DFT results

| formula | space group | case | functional | remark | result |
|---|---|---|---|---|---|
| monoclinic HfO2 | P21/c | Fe on Hf's site, net spin 5 μB at charge +1 and 4 μB at charge 0 | DD-r²SCAN | the spin is unsure | (+1/0) defect level above the top of the valence band 1.14 eV; (+1/0) defect level below the bottom of the conduction band 5.44 eV |
| diamond cubic Si | - | (Vac(Si) + Vac(Si)) complex, in its lowest form at each charge | DD-r²SCAN | the spin is unsure | (0/−1) defect level above the top of the valence band 0.71 eV; shift per unit pressure of the (0/-1) defect level measured from the valence band edge, ET − EV 8 meV/GPa; pressure dependence of the (0/-1) level depth below EC, d(EC − ET)/dP -25 meV/GPa |
| Bi_Se point defect in unsupported puckered 2D SnSe | - | - | rev-vdW-DF2 | a carrier spreads over the cell; such values missed their lab check | (0/−1) defect level above the top of the valence band 0.40 eV; (0/−1) defect level below the bottom of the conduction band 0.61 eV; vacuum-aligned ε(0/-1) -4.14 eV |
| zincblende Si0.5Ge0.5 | - | (F(i) + Vac(Si)) complex, an ordered alloy, net spin 1 μB at charge 0 and 2 μB at charge -1 | HISS | the same atoms are lower as another defect; the spin is unsure; this method missed its lab check | (0/−1) defect level above the top of the valence band 0.88 eV; (0/−1) defect level below the bottom of the conduction band 0.47 eV |